[r2SCAN+U] Na2MoSiF6 [Fm-3m]: spontaneous magnetization = 0.00 T
[DFT-r2SCAN] Fe-Co-Ir compound Fe11Co3Ir2 [P4/mmm, #123]: spontaneous magnetization = 2.29 T, abs((N_↑ − N_↓)/(N_↑ + N_↓)) at EF = 37 %, energy of the lowest non-ferromagnetic order relative to the ferromagnetic state = 108 meV per magnetic atom
[r2SCAN+U+rVV10] Sr3Co2O5Br2 [Imm2]: spontaneous magnetization = 0.00 T, energy of the lowest non-ferromagnetic order relative to the ferromagnetic state = -221 meV per magnetic atom
[r2SCAN+U] MnOs2O6 [C2/m]: spontaneous magnetization = 0.00 T, energy of the lowest non-ferromagnetic order relative to the ferromagnetic state = -6 meV per magnetic atom
[DFT-r2SCAN] KTiAs (potassium titanium arsenide) [P4/nmm, #129]: spontaneous magnetization = 0.00 T, abs((N_↑ − N_↓)/(N_↑ + N_↓)) at EF = 0.0 %
[r2SCAN+D4] ordered Ta0.5Nb0.5Te2 [P-3m1, #164]: spontaneous magnetization = 0.00 T, abs((N_↑ − N_↓)/(N_↑ + N_↓)) at EF = 0.0 %